Simulation summary

r²SCAN predicts that V₆CuAl₅ (No. 71) has a nearest neighbours (Cu–Al) of 2.54 Å, a nearest neighbours (V–Al) of 2.65 Å and a nearest neighbours (V–V) of 2.65 Å.
r²SCAN gives Cu₂ZrTe₂S (No. 12) a nearest neighbours (Cu–S) of 2.31 Å, a nearest neighbours (Zr–S) of 2.40 Å and a nearest neighbours (Cu–Te) of 2.56 Å.
r²SCAN gives BaRhIn₄ (No. 63) a nearest neighbours (Rh–In) of 2.64 Å, a nearest neighbours (In–In) of 2.95 Å and a nearest neighbours (Ba–In) of 3.49 Å.
r²SCAN predicts that Pd₂Au₂In (No. 12) has a nearest neighbours (Au–Au) of 2.83 Å, a nearest neighbours (Pd–In) of 2.83 Å, a nearest neighbours (Au–In) of 2.84 Å and a nearest neighbours (Pd–Pd) of 2.85 Å.
r2SCAN+rVV10 predicts that Tl₄PoBr₂ (No. 122) has a nearest neighbours (Tl–Br) of 3.27 Å and a nearest neighbours (Tl–Po) of 3.34 Å.
r²SCAN predicts that K₃AuH₄ (No. 59) has a nearest neighbours (Au–H) of 1.69 Å and a nearest neighbours (K–H) of 2.69 Å.
r²SCAN gives KPdF₄ (No. 63) a nearest neighbours (Pd–F) of 1.92 Å and a nearest neighbours (K–F) of 2.67 Å.
r²SCAN predicts that Sc₂Pd₂Ga (No. 15) has a nearest neighbours (Pd–Ga) of 2.56 Å and a nearest neighbours (Sc–Pd) of 2.76 Å.
r2SCAN+rVV10 gives Tl₂Cu₃Br₈ (No. 12) a nearest neighbours (Cu–Br) of 2.36 Å and a nearest neighbours (Tl–Br) of 2.98 Å.
r²SCAN gives Fe₂CrGe (No. 139) a nearest neighbours (Cr–Ge) of 2.57 Å and a nearest neighbours (Fe–Fe) of 2.57 Å.
r2SCAN+rVV10 gives C₁₆H₁₅FO₄ (No. 2) a nearest neighbours (C–H) of 1.08 Å, a nearest neighbours (C–O) of 1.21 Å, a nearest neighbours (C–F) of 1.35 Å and a nearest neighbours (C–C) of 1.36 Å.
r²SCAN gives NbNi₁₂Ga₃ (No. 123) a nearest neighbours (Ni–Ga) of 2.48 Å, a nearest neighbours (Ni–Ni) of 2.50 Å and a nearest neighbours (Nb–Ni) of 2.53 Å.